PW91+U gives a sheet of NiBr2 a largest spin moment on one atom of 1.665 μB.